Simulation summary

A sheet of AuSb2S2 [P2_1/m] (layer number N = 1) was studied in rVV10 (remark: doubtful: the k-mesh, or the interpolation on it, may be too coarse), where its average DOS within approximately ±0.2 eV of the Fermi level equals 0.251 states/eV per atom.